Simulation summary

Within r²SCAN+rVV10, an InSe(0001) (P6_3/mmc)/Rb2PtS2(011) junction is found to have an interfacial work of separation of 0.299 J m⁻², a minimum interfacial distance of 3.39 Å and an interfacial dipole energy of 1.77 eV.
Within r²SCAN+rVV10 with HSE06 band edges, F-43m ZnTe(111)B on P-3c1 Mg4Ta2O9(0001) is found to have a valence band offset of ZnTe with respect to Mg4Ta2O9 of 2.81 eV and a conduction band offset of ZnTe with respect to Mg4Ta2O9 of -1.04 eV.
the 2D heterostructure MoTe2/BiClTe was studied in r²SCAN+rVV10, where its E_bind equals 14.0 meV/Å², its d_interlayer equals 3.80 Å and its interface dipole potential step equals -0.0108 eV.
Ti(0001) on top of Sr-ended SrHfO3(010) (orthorhombic perovskite type) was studied in r²SCAN+rVV10 (remark: this method failed a lab check: a work of adhesion's change between two substrates), where its interfacial work of separation equals 1.82 J m⁻², its work of adhesion (limited to the metal's work of cohesion) equals 1.82 J m⁻² and its Young–Dupré contact angle equals 104 deg.
Within r²SCAN+rVV10 with HSE06 band edges, the MgS(100)/MgSc2S4(110) heterojunction is found to have a valence band offset of MgS with respect to MgSc2S4 of 0.0236 eV and a conduction band offset of MgS with respect to MgSc2S4 of 1.25 eV.
the 2D heterostructure Sb2Te3/In2Se3-down was studied in r²SCAN+rVV10 with HSE06 band edges, where its conduction band offset of Sb2Te3 with respect to In2Se3-down equals -0.599 eV.
Within r²SCAN+rVV10, F-43m InP(110) on P212121 BaSiO3(001) is found to have an interfacial work of separation of 0.466 J m⁻², a minimum interfacial distance of 2.19 Å and an interfacial dipole energy of 1.51 eV.
Within r²SCAN+rVV10, P63/m Ba4Ta2O9(0001) on P63/mmc MoTe2(0001) is found to have an interfacial work of separation of 0.226 J m⁻², a minimum interfacial distance of 3.62 Å and an interfacial dipole energy of -0.601 eV.
LaMg6Ge2 (P4/mmm, #123) was studied in r2SCAN, where its first-stage gravimetric Al uptake capacity equals 18.8 %.
Within r²SCAN+rVV10 with HSE06 band edges, the VFeSb(110)/ScPdSb(110) heterojunction is found to have a valence band offset of VFeSb with respect to ScPdSb of -0.758 eV and a conduction band offset of VFeSb with respect to ScPdSb of 0.287 eV.
Within r2SCAN, Sc8ZrN6 (C2/m, #12) (partner: Cu(111), face: (3 1 2)) is found to have a r2SCAN work of adhesion to Cu(111) of 1.82 J m⁻², an adhesion-to-cohesion ratio for contact with copper (111) at the r²SCAN level of 0.58 and a r2SCAN interface energy with Cu(111) of 1.09 J m⁻².
Mg2VN3 (Cmc21) was studied in r2SCAN, where its volume per atom equals 12.0 Å³/atom.